First-principles data

At the MACE-MPA-0 (machine-learned potential) level, Zr2PdLi3Al2 (P3m1) shows a lowest Γ-point phonon frequency excluding acoustic modes (imaginary reported as negative) of 73.36 cm⁻¹. According to MACE-MPA-0 (machine-learned potential), Mg2CdZn4O7 (R3m) has a lowest Γ-point phonon frequency excluding acoustic modes (imaginary reported as negative) of 38.12 cm⁻¹. According to MACE-MPA-0 (machine-learned potential), Hf2CoAl3 (Cmmm) has a lowest Γ-point phonon frequency excluding acoustic modes (imaginary reported as negative) of 76.82 cm⁻¹. According to rVV10, C4HP5 (P21/c) has a lowest Γ-point phonon frequency excluding acoustic modes (imaginary reported as negative) of 37.59 cm⁻¹. At the GGA-PBEsol level, Y2Mn3CoSi4 (P-4m2) shows a lowest Γ-point phonon frequency excluding acoustic modes (imaginary reported as negative) of 124.6 cm⁻¹. According to PET-OMat-S (machine-learned potential), Ga4AlInN6 (Cmmm) (uniaxial strain ∥ [001]: -0.8%) has a lowest Γ-point phonon frequency excluding acoustic modes (imaginary reported as negative) of 23.07 cm⁻¹. At the PET-OMat-S (machine-learned potential) level, Fe3CuN (Pm-3m) shows a lowest Γ-point phonon frequency excluding acoustic modes (imaginary reported as negative) of 138.0 cm⁻¹. According to MACE-MPA-0 (machine-learned potential), silver aluminum telluride (Amm2) has a lowest Γ-point phonon frequency excluding acoustic modes (imaginary reported as negative) of 13.73 cm⁻¹. According to SevenNet-0 (machine-learned potential), CdHg3Zn4Se8 (P3m1) has a lowest Γ-point phonon frequency excluding acoustic modes (imaginary reported as negative) of 14.39 cm⁻¹. At the GGA-PBEsol level, LiAg2SbSe4 (P-42m) shows a lowest Γ-point phonon frequency excluding acoustic modes (imaginary reported as negative) of 12.38 cm⁻¹. At the PET-OMAD-S (machine-learned potential) level, WTiSn2S8 (C2/m) shows a lowest Γ-point phonon frequency excluding acoustic modes (imaginary reported as negative) of 16.95 cm⁻¹. At the PET-OMat-S (machine-learned potential) level, CoAg3Al3 (R3m) shows a lowest Γ-point phonon frequency excluding acoustic modes (imaginary reported as negative) of 38.56 cm⁻¹. According to r2SCAN meta-GGA, YRu2AsP (I4mm) has a lowest Γ-point phonon frequency excluding acoustic modes (imaginary reported as negative) of 82.01 cm⁻¹. At the r2SCAN meta-GGA level, RbAuTeSe2 (C2/c) shows a lowest Γ-point phonon frequency excluding acoustic modes (imaginary reported as negative) of 19.34 cm⁻¹. At the GGA-PBEsol level, NaC9H7O7 (P-1) shows a lowest Γ-point phonon frequency excluding acoustic modes (imaginary reported as negative) of 54.67 cm⁻¹, an average ε∞ of 2.694 and a long-wavelength index of refraction (isotropic average) of 1.641. According to PET-OMAD-S+D3(BJ) (machine-learned potential), hafnium molybdate (P-3m1) has a lowest Γ-point phonon frequency excluding acoustic modes (imaginary reported as negative) of 12.65 cm⁻¹. At the SevenNet-0 (machine-learned potential) level, Co8Fe4GaSi3 (Pm-3m) shows a lowest Γ-point phonon frequency excluding acoustic modes (imaginary reported as negative) of 59.87 cm⁻¹. According to r2SCAN meta-GGA, Ca2MgO3 (P-3m1) has a lowest Γ-point phonon frequency excluding acoustic modes (imaginary reported as negative) of 169.2 cm⁻¹. According to PET-MAD-S 1.6 (machine-learned potential), Ga6N3As2Sb (Cm) has a lowest Γ-point phonon frequency excluding acoustic modes (imaginary reported as negative) of 59.29 cm⁻¹. At the GGA-PBEsol level, Sr3Al3Si2VO14 (P321) shows a lowest Γ-point phonon frequency excluding acoustic modes (imaginary reported as negative) of 49.76 cm⁻¹, an average ε∞ of 3.720, a long-wavelength index of refraction (isotropic average) of 1.929 and a Δn (ne − no) of 0.161. At the PET-OMat-S (machine-learned potential) level, HgInPTe (R3m) shows a lowest Γ-point phonon frequency excluding acoustic modes (imaginary reported as negative) of 30.89 cm⁻¹. According to PET-OMat-S (machine-learned potential), lead scandium tantalate (Pmm2) has a lowest Γ-point phonon frequency excluding acoustic modes (imaginary reported as negative) of -65.16 cm⁻¹. At the PET-MAD-S 1.6+D3(BJ) (machine-learned potential) level, CaSbS2F (P4/nmm) shows a lowest Γ-point phonon frequency excluding acoustic modes (imaginary reported as negative) of -140.9 cm⁻¹. According to SevenNet-0 (machine-learned potential), Cu3GeO4 (I-42m) has a lowest Γ-point phonon frequency excluding acoustic modes (imaginary reported as negative) of -30.55 cm⁻¹.